CrTi₂F₉ (C2); r²SCAN+U+rVV10; net magnetic moment μ 0.08 μB/atom